Computed values

According to DFT-r2SCAN, Zn<sub>3</sub>CdS<sub>4</sub> (space group No. 215) (temp. 600 K) has a median free path of the heat carriers of 97 nm, a median v<sub>g</sub> (heat carriers) of 2.6 km s⁻¹ and a median heat-carrier lifetime of 34 ps.
At the r²SCAN+SOC level, electrons in Sr3Al2WO9 (space group P-3m1) shows a (S²σ/τ)_max at T = 300 K of 19 ×10¹⁰ W/(m K² s), a (S²σ/τ)_max at T = 600 K of 36 ×10¹⁰ W/(m K² s) and a (S²σ/τ)_max at T = 900 K of 41 ×10¹⁰ W/(m K² s).
At the DFT-r2SCAN level, KLiBeF4 (space group P63) shows a ΔE<sub>hull</sub> of 0.0 meV atom⁻¹, an E<sub>coh</sub> per atom of 4.72 eV atom⁻¹ and a crystal density of 2.32 g/cc.
According to r²SCAN+SOC, hole transport in ReLi<sub>5</sub>N<sub>4</sub> (space group No. 59) has a S at carrier concentration 1e+18 cm⁻³ and T = 600 K of 781 μV/K, a S at carrier concentration 1e+19 cm⁻³ and T = 600 K of 582 μV/K, a S at carrier concentration 1e+20 cm⁻³ and T = 600 K of 385 μV/K and a S at carrier concentration 1e+21 cm⁻³ and T = 600 K of 195 μV/K.
According to r²SCAN+U, Mn<sub>3</sub>AgO<sub>8</sub> (space group No. 12) (temp. 300 K) has a median v<sub>g</sub> (heat carriers, lowest-κ direction) of 1.5 km s⁻¹ and a median relaxation time of heat-carrying phonons along the lowest-κ direction of 7.1 ps.
According to r²SCAN+U and HSE06, Y3Fe5O12 (space group Ia-3d) has a frequency of the strongest IR mode of 306 cm-1, an integrated molar absorption coefficient of the strongest IR band of 4236 km/mol, a sum of infrared (IR) band intensities of 17256 km/mol and a highest polar LO phonon frequency of 715 cm-1.
At the DFT-r2SCAN level, S 2p core-level photoemission in Zn<sub>4</sub>SeS<sub>3</sub> (space group No. 215) (reference: 2H-TaS2, in space group 194) shows a core-level binding energy referenced to the VBM of 161.09 eV, a core-level binding energy shift of 0.28 eV, an initial-state contribution to the binding energy shift of -0.45 eV and a core-hole screening contribution to the binding energy shift of 0.73 eV.
At the DFT-r2SCAN level, monoclinic Cu<sub>2</sub>O<sub>4</sub>Se shows a one-dimensional r.m.s. amplitude of vibration of copper atoms at 0 K of 0.042 angstrom, a one-dimensional r.m.s. amplitude of vibration of selenium atoms at 0 K of 0.039 angstrom and a one-dimensional r.m.s. amplitude of vibration of oxygen atoms at 0 K of 0.059 angstrom.
At the DFT-r2SCAN level, NaBa3NbO6 (space group R-3c) shows an average static dielectric constant of 22.1, a mean polar phonon frequency of 61 meV and an average phonon energy of 32 meV.
According to HSE06+SOC, holes in LiLa2SbO6 (space group P21/c) has a S at carrier concentration 1e+18 cm⁻³ and T = 300 K of 714 μV/K, a S at carrier concentration 1e+19 cm⁻³ and T = 300 K of 516 μV/K, a S at carrier concentration 1e+20 cm⁻³ and T = 300 K of 328 μV/K and a S at carrier concentration 1e+21 cm⁻³ and T = 300 K of 165 μV/K.
According to DFT-r2SCAN, AlZnON (space group No. 26) has an effective longitudinal optical phonon frequency of 76 meV.
According to HSE06+SOC, n-type carriers in PdCa<sub>4</sub>O<sub>6</sub> (space group No. 167) has a S at carrier concentration 1e+18 cm⁻³ and T = 600 K of -783 μV/K, a S at carrier concentration 1e+19 cm⁻³ and T = 600 K of -585 μV/K, a S at carrier concentration 1e+20 cm⁻³ and T = 600 K of -388 μV/K and a S at carrier concentration 1e+21 cm⁻³ and T = 600 K of -198 μV/K.